{"formula": "samarium manganese phosphide Sm2Mn12P7", "sg": "P-6", "xc": "r2SCAN", "largest spin moment within a sphere without 4f moments [μB]": 3.78}